Mg3Au [P63/mmc], +1.6% biaxial strain in the (0001) plane, other dimensions held | DFT-PBEsol | mean density of states in a window of roughly ±0.2 eV centred on EF 0.316 states/eV per atom | strain energy 4.701 meV atom⁻¹ | mean in-plane normal stress in the tension-positive convention 2.427 GPa